orthorhombic Al4Au3Ca2Si2 in Cmmm was studied in r²SCAN, where its field gradient's asymmetry (Si) equals 0.28.

orthorhombic ordered Ta0.5Nb0.5Au in Cmm2 was studied in r²SCAN, where its field gradient's asymmetry (Ta) equals 0.39 and its field gradient's asymmetry (Nb) equals 0.09.

Within r²SCAN, orthorhombic AgMgY3 in Cmcm is found to have a field gradient's asymmetry (Mg) of 0.10, a field gradient Vzz (Ag) of 0.07 ×10²¹ V/m² and a field gradient's asymmetry (Ag) of 0.66.

Within r²SCAN, monoclinic Ga8Au2Pd in C2/m is found to have a field gradient's asymmetry (Pd) of 0.34, a field gradient Vzz (Au) of 6.35 ×10²¹ V/m² and a field gradient's asymmetry (Au) of 0.99.

Na2LiIrO4 in P2/m was studied in r²SCAN, where its field gradient's asymmetry (Li) equals 0.62, its field gradient Vzz (Ir) equals -14.0 ×10²¹ V/m² and its field gradient's asymmetry (Ir) equals 0.51.

Ti4TaIr in C2/m was studied in r²SCAN, where its field gradient's asymmetry (Ta) equals 0.38, its field gradient Vzz (Ir) equals 6.78 ×10²¹ V/m² and its field gradient's asymmetry (Ir) equals 0.58.

orthorhombic HgLaSi in Cmcm was studied in r²SCAN, where its field gradient's asymmetry (La) equals 0.40, its field gradient Vzz (Hg) equals -1.56 ×10²¹ V/m² and its field gradient's asymmetry (Hg) equals 0.62.

Mo2IrB2 in Immm was studied in r²SCAN, where its field gradient's asymmetry (Mo) equals 0.09, its field gradient Vzz (Ir) equals -4.74 ×10²¹ V/m² and its field gradient's asymmetry (Ir) equals 0.37.

Within r²SCAN, ScCoIr2B2 in Cmmm is found to have a field gradient's asymmetry (Co) of 0.30.

Within r²SCAN, tetragonal Bi2Au2Ag in P4/mbm is found to have a field gradient's asymmetry (Bi) of 0.19.

Within r²SCAN, trigonal ordered Hf0.5Zr1.5C in P-3m1 is found to have a field gradient's asymmetry (Hf) of 0.00.

Within r²SCAN+U, tetragonal IrNiLiF6 in P4_2nm is found to have a field gradient's asymmetry (Li) of 0.35 and a field gradient's asymmetry (Ni) of 0.40.

orthorhombic CuPt2Ni2 in Immm was studied in r²SCAN, where its field gradient's asymmetry (Ni) equals 0.03, its field gradient Vzz (Pt) equals -7.77 ×10²¹ V/m² and its field gradient's asymmetry (Pt) equals 0.93.

orthorhombic HgBa2F8 in Immm was studied in r²SCAN, where its field gradient's asymmetry (Ba) equals 0.26, its field gradient Vzz (Hg) equals 10.7 ×10²¹ V/m² and its field gradient's asymmetry (Hg) equals 0.20.

trigonal IrFeZnO6 in P-31c was studied in r²SCAN+U, where its field gradient's asymmetry (Fe) equals 0.43.

Within r²SCAN, tetragonal MnHgCu2Se4 in I-42m is found to have a field gradient's asymmetry (Se) of 0.01.

orthorhombic Ir2TaYSb2 in Pmn2_1 was studied in r²SCAN, where its field gradient's asymmetry (Ta) equals 0.53.

orthorhombic Pt4PdZr in Cmcm was studied in r²SCAN, where its field gradient's asymmetry (Pd) equals 0.05.

orthorhombic Ir2W in Cmcm was studied in r²SCAN, where its field gradient's asymmetry (W) equals 0.03.

Within r²SCAN+rVV10, monoclinic ordered Ba1.5Sr0.5Au in C2/m is found to have a field gradient's asymmetry (Sr) of 0.04.

Within r²SCAN, orthorhombic IrRh2Fe2Y2B4 in Fmmm is found to have a field gradient's asymmetry (Fe) of 0.25.

orthorhombic ZnPt2Co in Cmmm was studied in r²SCAN, where its field gradient's asymmetry (Co) equals 0.47, its field gradient Vzz (Pt) equals 17.4 ×10²¹ V/m² and its field gradient's asymmetry (Pt) equals 0.02.

tetragonal ZnAuLa6 in I4/mmm was studied in r²SCAN, where its field gradient's asymmetry (Zn) equals 0.00.

rhombohedral HgAg3K3Br8 in R-3m was studied in r²SCAN+rVV10, where its field gradient's asymmetry (Ag) equals 0.07.